Simulation summary

crystal	symmetry	system	functional	remark	result
pristine Mo(110) slab	-	band of the C-O stretch of O bonded to C and two Mo (the 2nd highest in wavenumber of 3 such; one mode per cell) at the reacting site after the step Ru(dmbd)(CO)3 → Ru(dmbd)(CO)2* + CO* (dmbd = 2,3-dimethylbutadiene), A_cell = 1.1 nm²	DFT-PBEsol	such values missed their lab check in r2SCAN+rVV10; the product may have lower forms	ν̃_harm 1127 cm^-1
an O vacancy with 2 N in place of 2 O beside it near the interface of amorphous Al2O3 on ZnO(11-20)	-	0.5 Å into the amorphous Al2O3 from interface 1	hybrid DFT (HSE06)	one site in one model; the glass itself may hold the carrier; a nearby site is lower; a lower state of another sort isn't counted; this method missed its lab check	E_t − E_v (+2/+1), ZnO 0.31 eV
a-InGaZnO (In:Ga:Zn = 1:4:1)	-	O atom (neighbours Ga at 1.84 Å (which has 4 O), Ga at 1.86 Å (4 O), Ga at 2.05 Å (5 O), In at 2.50 Å (7 O)), no defects, quench #5	LAK ΔSCF on r2SCAN geometries	not checked against measurements; a learned potential made the glass	core-electron binding energy shift ΔCEBE of O 1s from the O mean in the defect-free film 0.56 eV
(Al, Nb):HfO₂, antipolar orthorhombic Pbca, Al/(all cations) = 6.25%, Nb/(all cations) = 6.25%	-	on a (001) polar-phase template at 0% epitaxial strain, in its own energetically favored orientation, one Hf₂₈Al₂Nb₂O₆₄ quasirandom configuration	HSE06 on r2SCAN+rVV10 geometries	not checked against measurements	top of the occupied states relative to that of the polar orthorhombic Pca2_1 film, anion-aligned -0.04 eV; E_CBM − E_CBM(polar Pca21 film), aligned at the anions -0.16 eV
cubic AlOs	#221	vacancy-mediated migration of Pd, occupying the Al lattice site, associated with a missing Al atom	RPBE on r2SCAN geometries	the same calculation in r2SCAN missed its lab check; a lower, disordered structure isn't counted; an upper bound	Q at fixed vacancy concentration 3.29 eV
SiH3Cl adsorbed on Ni/Si-terminated NiSi(111) precovered with 2.6 PF3 per nm²	-	1.16 nm² cell	r2SCAN+rVV10//rev-vdW-DF2	the same calculation in rev-vdW-DF2 missed its lab check on clean surfaces; an adsorbed state may be short-lived	E_ad (negative = bound) -0.42 eV; change in adsorption energy relative to the clean surface (positive = weaker binding) -0.05 eV
Si-alloyed polar Pca2₁ Hf₀.₇₅Zr₀.₂₅O₂ with Si on 6.25% of cation sites	-	mechanically free, single Hf₂₃Zr₇Si₂O₆₄ SQS, monodomain, long axis as 1, polarization as 3, sign of P taken from the fluorite reference	r2SCAN+rVV10	not checked against measurements	stiffness tensor element c44 86 GPa; stiffness tensor element c55 46 GPa; stiffness tensor element c66 103 GPa
a-InGaZnO (In:Ga:Zn = 1:1:2)	-	O atom (bonded to 2 In and 1 Zn; 3.68 Å from the defect) at an O vacancy (charge +2; the missing O was bonded to 2 In and 2 Zn; nearest metals Zn at 2.3 Å, In at 2.3 Å, In at 2.4 Å, Zn at 2.9 Å and Zn at 3.2 Å)	LAK on r2SCAN geometries	such values missed their lab check; a learned potential made the glass; includes a lasting rearrangement of the glass	¹⁷O quadrupolar coupling constant C_Q 3.71 MHz
ScF3(100) at its sixfold site	-	reaction Sc* + 3 F* + 3 CH3OH(g) → Sc vacancy + Sc(OCH3)3(g) + 3 HF(g) at a top Sc atom (originally bonded to 6 F), 1.62 nm² cell	RPBE//r2SCAN+rVV10	r2SCAN+rVV10 missed its lab check on which materials etch; includes a rearrangement of the surface; the vacancy's form may be peculiar to r2SCAN+rVV10	energy change of the overall reaction per etched atom 5.92 eV
unfunctionalized RuAl(110)	-	ordered monolayer of the phosphonic acid C18H39O3P (R-PO(OH)2 → RPO3H* + ½ H2, R = octadecyl)	optB88-vdW on rev-vdW-DF2 geometries	not checked against measurements; r2SCAN+rVV10's magnetism here may be an artefact; a small difference, which magnifies errors	grafting energy per additional molecule between grafting densities of 3.19 and 3.99 nm⁻² (negative = favourable) -3.7 eV
4H-SiC(112̄0) surface covered with nitrided SiO₂	-	N atom (bonded to 3 Si at 1.75 to 1.77 Å; 5.1 Å from the defect's centre; 0.9 Å into the 4H-SiC from the interface) at interstitial H (charge -1; 3.5 Å into the amorphous SiO2 from the interface) in a stack	hybrid DFT (HSE06)	one small model of the interface	ground-state intrinsic atomic orbital (IAO) charge on the nitrogen atom -1.07 e
alpha-alumina	-	Tc-for-Al substitution (Tc_Al), M_tot = 2 μ_B at q = 0, M_tot = 1 μ_B at q = -1	HSE06 + one-dimensional multiphonon theory	such values missed their lab check badly, and real capture can be far faster	electron capture cross-section σ_n at 300 K via direct multiphonon emission, defect charge q = 0 before capture 4.2e-21 cm²; electron capture cross-section σ_n at 150 K via direct multiphonon emission, defect charge q = 0 before capture 4.2e-21 cm²; electron capture cross-section σ_n at 450 K via direct multiphonon emission, defect charge q = 0 before capture 7.1e-21 cm²; nonradiative electron capture coefficient at 300 K, direct multiphonon emission, for a center initially in charge state 0 7.9e-14 cm³/s; apparent activation energy for thermally activated electron capture, from σ_n(T) near 300 K, capture at charge 0 0.02 eV
monoclinic ordered Sc₀.₁₂₅Al₀.₈₇₅N	#8	vanadium-for-Al substitution, atomically ordered alloy, substitution at the 2a Wyckoff site, 4 neighbouring N atoms, average site–N distance 1.91 Å	DFT (r2SCAN)	-	shortest V–N separation, defect charge -2 2.12 angstrom; off-center displacement of V (charge state -2) 0.16 angstrom
reaction Ni(CH2CHCH2)(Cp)* → Ni(CH2CHCH2)* + (Cp)* on Ni-terminated δ-Ni2Si(100) (axes b < a < c) precovered with 4.8 I per nm²	-	lateral cell area: 1.05 nm²	r2SCAN+rVV10//rev-vdW-DF2	the same calculation in rev-vdW-DF2 missed its lab check on clean surfaces' barriers; the layer rearranges into a higher form than its reference, and a lower one may exist; it binds differently on the clean surface	TS energy shift, covered minus clean surface, gas-referenced 3.32 eV
α-cristobalite SiO₂(101) slab with single (Q3) silanols at a coverage of 4.9 nm⁻²	-	C atom (in C6H18ClSb2Si2; bonded to 3 H and Si; one of 6 alike) of the adsorbed product of the step O-SbCl2* + Sb(SiMe3)3 → O-SbCl(Sb(SiMe3)2)* + SiMe3Cl (earlier: SbCl3 binds at O-H and loses Cl as HCl), θ = 0.61 nm⁻²	r2SCAN ΔSCF on r2SCAN+rVV10 geometries	its lab check passed, but had no case like this; the product may have lower forms; less sure, as electrons probably drifted into a level that the hole pulls down	BE(C 1s) relative to E_vac of the surface prior to adsorption (single-line experimental calibration) 289.52 eV
SiH₄ adsorbed on the Si-terminated (112) surface of tetragonal WSi₂ precovered with Si at 14.5 nm⁻²	-	lateral cell area: 1.24 nm²	rev-vdW-DF2	this method missed its lab check on clean surfaces; the surface itself rearranges; the layer rearranges into a lower form than its reference; an adsorbed state may be short-lived; the search may have missed a lower arrangement of the layer	E_ad (negative = bound) -0.45 eV; change in adsorption energy relative to the clean surface (positive = weaker binding) -0.22 eV
Nd-doped polar orthorhombic ZrO₂ (Pca2₁) with Nd on 6.25% of cation sites and charge-compensating vacancies on 1.56% of O sites	-	on a (001) polar-phase template at 0% epitaxial strain, in its own energetically favored orientation, one Zr₃₀Nd₂O₆₃ quasirandom configuration	HSE06 on r2SCAN+rVV10 geometries	not checked against measurements; 4f levels left out	calculated VBM–CBM gap (counting any defect levels) 4.82 eV
amorphous Ga-Zn oxide (Ga:Zn = 2:1)	-	O atom (bonded to 3 Ga at 1.82 to 2.03 Å), defect-free, quenched sample 3	r2SCAN with semicore states	such values missed their lab check; a learned potential made the glass; the sign means little, as η is near 1	¹⁷O quadrupolar coupling constant C_Q 3.76 MHz
gaseous Si(O)MeF	-	name: fluoro(methyl)oxosilicon	G0W0@ωB97X-D3(BJ)//ωB97X-D3(BJ)	-	vertical ionization energy from occupied level 1 (counted from the HOMO, degenerate levels as one) 11.2 eV; vertical ionization energy from occupied level 2 (counted from the HOMO, degenerate levels as one) 11.7 eV; vertical ionization energy from occupied level 3 (counted from the HOMO, degenerate levels as one) 12.6 eV; vertical ionization energy from occupied level 4 (counted from the HOMO, degenerate levels as one) 14.8 eV; vertical ionization energy from occupied level 5 (counted from the HOMO, degenerate levels as one) 15.7 eV; vertical ionization energy from occupied level 6 (counted from the HOMO, degenerate levels as one) 15.8 eV
4H-SiC	P63mc	Ti on Si's site next to interstitial O, 4H polytype, charge +1, spin 1/2, on the quasi-cubic site of Si, about Cs symmetry, nucleus: C with 3 Si at 1.86 to 1.89 Å and 1 Ti at 2.01 Å, 3.03 Å from the atom with the most spin	PBEsol on HSE06 geometries	-	isotropic ¹³C hyperfine coupling constant 2.78 MHz; dipolar ¹³C hyperfine coupling constant T (A∥ = a_iso + 2T) 5.09 MHz; Voronoi spin population of the atom 0.045 electrons
Ge dangling bond back-bonded to two Ge and one O near the HfO₂/Ge(001) interface	-	0.4 Å into the Ge from interface 2, the lower (001) face of Ge against HfO2, total charge 0, reaction: Ge-H → H in one of that atom's back bonds	DFT (r2SCAN)	one path at one site in one model; only H's modes are counted; not checked against measurements	zero-point energy contribution to the forward reaction barrier for hydrogen (¹H) -0.076 eV; ZPE(TS) − ZPE(initial state), D isotope -0.053 eV; ΔE_ZPE,rev (H) -0.035 eV; zero-point shift of the backward barrier, ²H -0.025 eV; zero-point energy correction to the reaction energy, with hydrogen -0.040 eV; ZPE correction to the reaction energy (D) -0.028 eV
regular Ga–O bond near the HfO₂/GaN(0001) interface	-	0.0 Å into the GaN from interface 1, the Ga face, (0001), of GaN against HfO2, total charge 0, reaction: among the atoms of Ga-O + H2, a step that breaks O-Hf, O-Hf, Hf-O, Hf-O, Hf-H, Hf-O, O-Hf and H-H and forms O-H, O-Hf, Hf-O, O-Hf, Hf-O, Hf-O, Hf-H and Hf-O	hybrid DFT (HSE06)	one path at one site in one model; may include a change elsewhere in the stack; not checked against measurements	energy of the final state relative to the initial state -0.22 eV
amorphous SiOCN with 11% H (modelled as Si40O40N18C10H14)	-	reaction Si-N + HBr → Si-Br + H-N of one molecule with one Si-N bond, at one 1.69 Å bond picked for a low transition state, with the attacked Si bonded to 2 O and 2 N, and the leaving N to 1 H and 2 Si at angles of 117° and 135° to the bond, with the molecule beside it, before it reacts	r2SCAN+rVV10	the glass is a bond-switching model	internuclear distance r between the attacked silicon and the leaving nitrogen 1.69 angstrom; Si···Br separation of the attacked centre and the guest molecule's Br 4.04 angstrom; Br–H distance (Br from the molecule, H the transferred atom) 1.44 angstrom; N···H distance (leaving atom to transferred atom) 4.01 angstrom
hydrogen interstitial (H_i) in a-InGaZnO₄ quenched at a rate of 3 K/ps	-	Δμ = 0 relative to ½H₂, E_F = CBM, sample 2 with 168 atoms	DFT (r2SCAN)	a learned potential made the glass; the activation energy is too high, to judge by measurements	E_form,min + E_mig (long-range), charge +1 0.09 eV
zircon-type hafnium silicate	-	H–vacancy defect pair (Hᵢ–V_Hf), charge state -1	DFT (r2SCAN)	such values missed their lab check	ΔE_B(O 1s) w.r.t. perfect bulk (initial-state approx., 1 atom, 1.5 Å from defect center) 0.65 eV; ΔE_B(O 1s) w.r.t. perfect bulk (initial-state approx., 1 atom, 2.1 Å from defect center) -1.60 eV; ΔE_B(O 1s) w.r.t. perfect bulk (initial-state approx., 1 atom, 2.2 Å from defect center) -1.34 eV; initial-state O 1s core-level binding-energy shift relative to the perfect crystal (single atom 2.4 Å from the defect center, lower value of the 2 inequivalent sites at that distance) -1.07 eV; initial-state O 1s core-level binding energy shift relative to the pristine crystal for an atom 2.4 Å from the defect center (higher value of 2 inequivalent site types at that distance) 1.87 eV; ΔE_B(O 1s) w.r.t. perfect bulk (initial-state approx., 1 atom, 2.5 Å from defect center) -1.09 eV
amorphous Ga-Zn oxide (Ga:Zn = 1:1)	-	Ga atom (with a share of the trapped electrons; neighbours O at 1.87, 1.93 and 1.97 Å; nearest metal Ga at 2.58 Å; 2.96 Å from the defect) at interstitial H (charge -1; as a hydroxyl; nearest metals Zn at 2.6 Å, Ga at 2.6 Å, Zn at 2.7 Å, Zn at 2.8 Å and Ga at 2.9 Å)	DFT (r2SCAN)	not checked against measurements; a learned potential made the glass; metals trap two of the electrons; without the cell's charged background, about 0.2 eV higher per unit of positive charge; with the core hole its sign may differ	Ga 1s binding energy shift without final-state effects, relative to the Ga average in the defect-free film 0.11 eV; ΔE_B(Ga 1s, initial state) with respect to the same site in the defect-free cell 0.09 eV
magnesium oxide	-	Zr-for-Mg substitution (Zr_Mg), charge 0, spin 1, about D4h symmetry, nucleus: O with 5 Mg at 2.02 to 2.14 Å and 1 Zr at 2.21 Å, 2.21 Å from the atom with the most spin, mean of 4 alike	r2SCAN on HSE06 geometries	-	¹⁷O quadrupole coupling constant -1.10 MHz; Voronoi spin population of the atom 0.067 electrons
amorphous In-Ga-Zn oxide (In:Ga:Zn = 1:2:1)	-	O atom (bonded to 3 In and 1 Ga; 3.22 Å from the defect) at an O vacancy (charge +2; the missing O was bonded to 1 In, 1 Ga and 1 Zn; nearest metals In at 2.1 Å, Zn at 2.3 Å, Ga at 2.6 Å, Ga at 3.7 Å and Ga at 3.9 Å)	DFT (r2SCAN)	not checked against measurements; a learned potential made the glass; without the cell's charged background, about 0.2 eV higher per unit of positive charge; with the core hole its sign may differ	O 1s binding energy shift without final-state effects, relative to the O average in the defect-free film 0.13 eV; ΔE_B(O 1s, initial state) with respect to the same site in the defect-free cell 0.07 eV
an O vacancy with 2 N in place of 2 O beside it near the interface of amorphous HfO2 on amorphous Al2O3	-	0.1 Å into the amorphous Al2O3 from interface 1	hybrid DFT (HSE06)	one site in one model	spin-only total magnetic moment of the supercell, charge state +6 0.00 Bohr magnetons
one additional Ar atom incorporated in an amorphous Ta₄N₅ matrix	-	avg. over cells, w/o ZPE	RPBE on rescaled r2SCAN geometries	not checked against measurements; a cell of the glass isn't fully settled; the settled glass's own saddles weren't calculated, which makes the barrier unsure; leaves out a cell with no converged saddle; for H in metallic glasses such barriers are mostly above the measured ones; a learned potential made the glass	E_P per atom, from Ar gas 8.05 eV
isolated S adatom on Ir(100)	-	-	transition-state theory on r2SCAN+rVV10	this method missed its lab check on barriers	site-to-site jump frequency per path along the easiest direction at 25 °C 0.00029 s⁻¹; site-to-site jump frequency per path along the easiest direction at 100 °C 0.50 s⁻¹; site-to-site jump frequency per path along the easiest direction at 250 °C 2400 s⁻¹; site-to-site jump frequency per path along the easiest direction at 400 °C 270000 s⁻¹
zinc-blende InP	F-43m	In on P's site, net spin 2 μB at charge +2 and 3 μB at charge +1	DD-r2SCAN	the spin is unsure; such values missed their lab check	PL FWHM (0 K, electron capture, initial charge +2) 0.20 eV